Compound	Symmetry	Case	Functional	Lowest optical phonon at the zone centre (negative if imaginary) [cm⁻¹]
BSeCl	Amm2, no. 38	uniaxial strain ∥ [010]: +1%	rVV10	66.78